DFT results

[LDA] PdN2O6 (space group P21/c, #14), nanosheet, 2 layers thick: computed direct band gap = 1.422 eV